Calculations on a CsCl-type TiRe(100)/cubic TiN(100) stack with r2SCAN+rVV10 yield a work of separation of 5.99 J/m², a shortest distance across of 2.06 Å and a contact potential of 1.65 eV.

Calculations on a NaCl-type KH(100)/tetragonal CuGaSe2(110) stack, coincidence cell 2 with r2SCAN+rVV10 yield a work of separation of 0.590 J/m², a shortest distance across of 1.57 Å and an interface dipole of -1.19 eV.

Calculations on a cubic GaAs(110)/NaCl-type TmN(100) stack with r2SCAN+rVV10 yield a work of separation of 0.621 J/m², a shortest distance across of 2.00 Å and an interface dipole of 1.38 eV.

With r2SCAN+rVV10, we obtain for an orthorhombic BaI2(001)/orthorhombic Bi2TeO6(110) stack a work of separation of 0.722 J/m², a shortest distance across of 2.61 Å and an interface dipole of -0.553 eV.

Calculations on an orthorhombic Ni2Si(001)/rhombohedral YOF(01-12) stack, coincidence cell 3 with r2SCAN+rVV10 (remark: this method failed a lab check: work of separation) yield a work of separation of 1.19 J/m².

With r2SCAN+rVV10, we obtain for P-3m1 Rb2PtC2(10-10) on Fd-3m Si(110), fit 3 a work of separation of 0.454 J/m², a shortest distance across of 3.47 Å and an interface dipole of -3.20 eV.

With r2SCAN+rVV10, we obtain for Fd-3m Ge(110) on F-43m SiGe(110) a work of separation of 2.97 J/m², a shortest distance across of 2.39 Å and an interface dipole of 0.0340 eV.

Calculations on a cubic PtSn2(111)/α-Ga(100) stack with r2SCAN+rVV10 yield a work of separation of 1.14 J/m², a shortest distance across of 2.72 Å and a contact potential of -0.137 eV.

With r2SCAN+rVV10, we obtain for a hexagonal InN(11-20)/tetragonal BaTiO3(110) stack a work of separation of 1.35 J/m², a shortest distance across of 2.05 Å and an interface dipole of 0.576 eV.

Calculations on a cubic TaN(100)/cubic Ir(100) stack with r2SCAN+rVV10 yield a work of separation of 4.97 J/m², a shortest distance across of 2.40 Å and a contact potential of -2.58 eV.

With r2SCAN+rVV10, we obtain for a cubic FeCo(110)/cubic ZrIr3(110) stack a work of separation of 5.19 J/m², a shortest distance across of 2.45 Å and a contact potential of 0.313 eV.

With r2SCAN+rVV10, we obtain for a hexagonal Pd2Ge(10-10)/tetragonal Ti5Si4(101) stack a work of separation of 3.62 J/m², a shortest distance across of 2.30 Å and a contact potential of 0.203 eV.